DFT results

Mo((CH3)3CN)2(N(CH3)2)2 adsorbed on Mo(110) precovered with 3.4 N(CH3)2 per nm², 1.75 nm² cell / rev-vdW-DF2 (remark: this method missed its lab check on clean surfaces; it binds differently on the clean surface) / change in adsorption energy from the clean surface (positive if weaker): 4.15 eV
adsorbed H atom on Ru(0001) in the presence of preadsorbed ethylcyclopentadienyl (1.9 nm⁻²), 1.59 nm² surface supercell / r²SCAN+rVV10//rev-vdW-DF2 (remark: the same calculation in rev-vdW-DF2 missed its lab check on clean surfaces; the clean surface's cell may differ in width) / change in adsorption energy from the clean surface (positive if weaker): 0.01 eV